First-principles data

KSrCaYTe4 (P2/m) was studied in r2SCAN+rVV10, where its formation energy equals -1.8 eV/atom.